Calculated properties

Crystal  Space group  Functional  Mean spacing of the layers [Å]
monoclinic V₂MoSe₆  C2/m  r²SCAN+D3(BJ)  6.324